DFT results

| Compound | Symmetry | System | Method | Remark | Result |
|---|---|---|---|---|---|
| Sc5Ge2S3 | Cmmm, orthorhombic | - | r2SCAN | - | heat of formation -1.63 eV/atom |
| SnCu2Cs2S4 | Fddd, orthorhombic | - | r2SCAN | - | net magnetization 0.00 μB per atom |
| VAg2KS4 | I-42m, tetragonal | - | r2SCAN | - | cell volume per atom 23.4 Å³ per atom |
| Zr12Co15Al32 | R3m | neutral Co vacancy, Co-rich | r2SCAN | - | energy of formation 1.74 eV |
| Al2ZrGe | Pmma, orthorhombic | - | r2SCAN | - | net magnetization 0.00 μB per atom |
| K3SbSe3 | P213 | (211) surface | r2SCAN+rVV10 | - | surface formation energy 0.38 J/m² |
| Ag14Sb12O37 | R3, rhombohedral | - | LDA | - | shear modulus G 33 GPa; E 88 GPa |
| FeNiP | P-62m | (30-32) surface | r2SCAN | - | work function φ 4.53 eV |
| Sc3BO6 | Pnma, orthorhombic | - | HSE06 | - | cell volume per atom 10.8 Å³ per atom |
| Ga2Rh3Ti | Cmmm, orthorhombic | - | PBEsol | - | net magnetization 0.00 μB per atom |
| As6S5 | P1, triclinic | - | r2SCAN+rVV10 | - | shear modulus G 6 GPa; E 16 GPa |
| Ti2PSe2 | P-3m1 | - | r2SCAN | - | K_0 39 GPa |
| SnGe6 (0001) surface | R-3, rhombohedral | - | r2SCAN+rVV10 | - | surface formation energy 1.20 J/m² |
| CrLa6O12 | R-3, rhombohedral | - | a learned potential, on slabs that it relaxed and DFT didn't | - | weighted surface energy ⟨γ⟩ from the Wulff construction (slabs optimised with an ML potential, not with DFT) 0.66 J/m²; relative area of the predominant {hkl} family on the equilibrium crystal shape (ECS), from MLIP-optimized slabs without DFT reoptimization 48 %; flatness of the Wulff polyhedron based on surface slabs relaxed only with a machine-learned force field 1; elongation of the equilibrium crystal shape from slabs relaxed with a machine-learned potential rather than DFT 1.22; equilibrium morphology sphericity (slabs optimised by ML potential, not by DFT) 0.90 |
| PdMgY2O6 (100) surface | P21/c, monoclinic | - | r2SCAN | - | surface formation energy 1.75 J/m² |
| CuAgO2 | C2/m, monoclinic | - | r2SCAN | the crystal is unstable | O2 release energy 0.78 eV per molecule |